Simulation summary

## triclinic BaCuN in P-1, No. 2, neutral N vacancy defect (VN) (site 2 of 2), 36-atom cell
vdW-DF2 results
calculated E_gap (HOMO-LUMO): 0.000 eV

## tetragonal MgY3Ir2(110) surface in P4/mmm, No. 123, 9.8 Å film
r2SCAN+rVV10 results
electron work function: 3.52 eV